Simulation summary

compound & case & theory & remark & result \\
\hline
β-Si₃N₄ (0001) slab, Si-H coverage 6.0 nm⁻² and NH coverage 6.0 nm⁻² & etch step (*N)2(*NH)SiH + HF(g) → (*N)2(*NH)SiF + H2(g) (HF replacing H), cell area 1.50 nm² & HSE06-D3(BJ)//r2SCAN+rVV10 & r2SCAN+rVV10 missed its lab check on barriers & activation energy from the adsorbed state 1.69 eV; E(TS) − E(separated reactants) 1.23 eV; backward barrier from the surface-bound products 2.74 eV \\
hydroxylated α-cristobalite SiO₂(101) with 4.9 single silanols per nm² & reaction O-Sb(OEt)2* + H2S → O-Sb(OEt)(SH)* + EtOH (co-reactant's ligand exchange; following O-H* + Sb(OEt)3 → O-Sb(OEt)2* + EtOH; the grafted Sb is bonded to one O of the surface), 1.63 nm² supercell & HSE06-D3(BJ)//r2SCAN+rVV10 & r2SCAN+rVV10 missed its lab check on barriers & activation energy from the adsorbed state 0.43 eV; apparent activation energy (TS relative to the separated reactants) -0.04 eV; backward barrier from the adsorbed products 0.08 eV; ΔE‡_overall, largest rise from any state to a subsequent one, desorption step included 0.43 eV \\
InAs(110) clean surface & reaction AsH3(g) → AsH2* + H* (dissociative adsorption; AsH2 goes to the In atom and H to the As atom) at two bonded surface atoms (bare In and bare As), 1.57 nm² supercell & r2SCAN+rVV10 & this method missed its lab check on barriers & activation energy from the adsorbed state 1.19 eV; apparent activation energy (TS relative to the separated reactants) 0.60 eV; reverse activation energy 1.28 eV \\
(001)-(2×1) surface of Ge, clean away from the reaction site & reaction SbH2* → SbH* + H* (decomposition of an adsorbed fragment; the group's H moves to a surface Ge atom that is bonded to its site, and its Sb atom bonds to a surface Ge atom that is bonded to its site) at neighbouring atoms of two dimers in one row (Ge-SbH2 and Ge-H), 2.56 nm² supercell & HSE06-D3(BJ)//r2SCAN+rVV10 & r2SCAN+rVV10 missed its lab check on barriers; a state with two lone dangling bonds may have a lower, spin-polarized form & kinetic barrier, largest minimum-to-TS energy rise 0.24 eV; E_rev‡, largest minimum-to-saddle rise 0.56 eV \\
adsorbate-free GaN(101̄0) & etch step (*N)2(*NH)GaBr → the surface without it + GaBr(g) (GaBr leaving; once the site has reacted with 1 HBr), cell area 0.99 nm² & HSE06-D3(BJ)//r2SCAN+rVV10 & not checked against measurements; a higher saddle may lie on the way; a spin crossing wasn't calculated; it's only for a move to another site; the saddle covers only part of the step; the saddle may be that of another motion & E_act 3.76 eV; backward barrier from the surface-bound products 0.11 eV; ΔE_overall (maximum of later-state minus earlier-state energy, incl. desorption) 7.25 eV \\
GaAs(110) surface terminated by one OH per top-layer Ga and one H per top-layer As & reaction O-H* + AlMe3 → O-AlMe2* + CH4 (first ligand exchange), 1.35 nm² supercell & r2SCAN+rVV10 & this method missed its lab check on barriers & activation energy from the adsorbed state 0.77 eV; apparent activation energy (TS relative to the separated reactants) -0.81 eV; backward barrier from the adsorbed products 2.11 eV \\
otherwise clean InN(11-20) & reaction H2O(g) + CH3* → OH* + CH4(g) (exchange with a surface group; the molecule's H atom bonds to the surface group's C atom, and the rest of the molecule stays on the surface) at a surface In atom, a neighbouring N bears H, 1.40 nm² cell & RPBE//r2SCAN+rVV10 & not checked against measurements & activation energy from the adsorbed state 1.26 eV; apparent activation energy (TS relative to the separated reactants) 0.52 eV \\
LaF₃(0001) & ligand transfer F* + SiCl4 → Cl* + SiFCl3, which hands Cl to a top La atom (originally bonded to 9 F), 1.33 nm² supercell & rev-vdW-DF2//r2SCAN+rVV10 & r2SCAN+rVV10 missed its lab check on barriers; other bonds change too & reaction barrier with respect to the path's starting point 0.40 eV \\